First-principles data

interstitial O in the subsurface region of the Si-terminated h-MoSi2(10-11) surface, oxygen overlayer of 9.8 atoms/nm² (7 per cell), most loosely bound atom at its most stable interstitial site 2.15–4.3 Å deep, others left adsorbed; rev-vdW-DF2 (remark: this method missed its lab check on pure metals; the layer reconstructs the surface, and other reconstructions may be lower); energy referenced to oxygen adsorbed on the surface 3.30 eV
interstitial O atom beneath the Ru(10-10) surface, oxygen overlayer of 10.1 atoms/nm² (7 per cell), most loosely bound atom at its most stable interstitial site 2.15–4.3 Å deep, others left adsorbed; rev-vdW-DF2 (remark: this method missed its lab check on pure metals; metastable, as a structure with another adatom moved lies lower); energy referenced to oxygen adsorbed on the surface 3.09 eV